DFT results

| Compound | Symmetry | System | Method | Seebeck coefficient (1e+18 cm⁻³ doping, 900 K) [μV K⁻¹] | Seebeck coefficient (1e+19 cm⁻³ doping, 900 K) [μV K⁻¹] | Seebeck coefficient (1e+20 cm⁻³ doping, 900 K) [μV K⁻¹] | Seebeck coefficient (1e+21 cm⁻³ doping, 900 K) [μV K⁻¹] |
|---|---|---|---|---|---|---|---|
| Sr₂LaTaN₄ | Pmn2₁ | conduction electrons | HSE06+SOC | -662 | -464 | -270 | -99 |
| ScSeS | P-1 | holes | HSE06+SOC | 681 | 483 | 288 | 115 |
| CsNa₂Cl₃·2H₂O | C2/c | p-type conduction | HSE06+SOC | 779 | 580 | 382 | 178 |
| B1 KH | - | conduction electrons | r2SCAN+SOC | -683 | -485 | -290 | -118 |